1. PdCu2Sn4(10-11) surface (R-3m), 3.7 Å thick layer: DFT (r2SCAN) density of states N(E) averaged over approximately E_F ± 0.2 eV 0.371 states/eV per atom
2. Ba2Mg2Ga (C2/c): DFT-PBEsol density of states N(E) averaged over approximately E_F ± 0.2 eV 0.692 states/eV per atom, Hill shear modulus 12.70 GPa, polycrystalline Young's modulus (Hill) 32.28 GPa, VRH Poisson's ratio 0.271, v_L (polycrystal) 3.179 km/s, v_t (polycrystal) 1.781 km/s
3. NbGe(0 0 1) surface (P213), 12.7 Å thick layer: DFT-PBEsol density of states N(E) averaged over approximately E_F ± 0.2 eV 0.528 states/eV per atom
4. Ti4C2O (C2/m): hybrid DFT (HSE06) density of states N(E) averaged over approximately E_F ± 0.2 eV 0.288 states/eV per atom
5. Ni4Si(1 1 0) surface (I4/m), 15.3 Å thick layer: DFT (r2SCAN) density of states N(E) averaged over approximately E_F ± 0.2 eV 1.188 states/eV per atom
6. Sr2Cu(1 0 0) surface (I4/mcm), 11.4 Å thick layer: HISS density of states N(E) averaged over approximately E_F ± 0.2 eV 0.704 states/eV per atom
7. Ru2PtCuAl2(0 1 0) surface (Cmmm), 12.6 Å thick layer: mBEEF density of states N(E) averaged over approximately E_F ± 0.2 eV 0.824 states/eV per atom
8. Pd3In (P63/mmc), (0001) surface, 11.3 Å film: DFT (r2SCAN) (remark: doubtful) density of states N(E) averaged over approximately E_F ± 0.2 eV 0.677 states/eV per atom
9. SrInP(1 0 0) surface (Pnma), 14.8 Å thick layer: SCAN+rVV10 density of states N(E) averaged over approximately E_F ± 0.2 eV 0.400 states/eV per atom
10. LaPtRhGe2(1 0 0) surface (P4/nmm), 6.4 Å thick layer: hybrid DFT (HSE06) density of states N(E) averaged over approximately E_F ± 0.2 eV 0.573 states/eV per atom
11. CoPtNiAl(11-20) surface (R3m), 5.4 Å thick layer: DFT (r2SCAN) density of states N(E) averaged over approximately E_F ± 0.2 eV 0.648 states/eV per atom, spin polarization near E_F -55.78 %, largest on-site spin moment 1.843 Bohr magnetons
12. HfZrNb2Si2(1 0 0) surface (I4mm), 7.6 Å thick layer: hybrid DFT (HSE06) density of states N(E) averaged over approximately E_F ± 0.2 eV 0.848 states/eV per atom